r2SCAN predicts that the (110) surface of half-Heusler MgNiBi (MgNiBi-terminated, with MgNiBi beneath) has an outward displacement of the outermost Mg atoms relative to the slab centre of -0.08 Å, an outward displacement of the outermost Bi atoms relative to the slab centre of 0.10 Å and an outward displacement of the outermost Ni atoms relative to the slab centre of -0.17 Å. r2SCAN with HSE06 band edges gives Sb_Ge in erbium pyrogermanate (Er2Ge2O7) (P41212) (remark: 4f levels left out) an ε(+1/-1) − E_v of 3.65 eV and an E_c − ε(+1/-1) of 2.12 eV.